LiVC2O6 in R-3, No. 148
functional: DFT-r2SCAN
unit-cell edge length a: 4.618 angstrom
lattice parameter c: 14.91 angstrom
density: 3.218 g/cm³
nearest-neighbor distance averaged over all atoms: 1.446 angstrom

Pd3Al2Sn3 in R-3m, No. 166
functional: DFT-HSE06
theoretical band gap: 0.0 eV

manganese diselenide in R-3m, No. 166, in the MnS2 lattice
functional: DFT-HSE06
maximum local spin moment: 3.507 μ_B
measured: unstrained MnSe2 (cubic, Pa-3): ordered moment 5 μB (for Mn, 4.2 K)

HgInTeI in P3m1, No. 156, biaxial ε_∥ = +1.6%, (0001) plane
functional: optB88-vdW
volume per atom: 38 Å^3/atom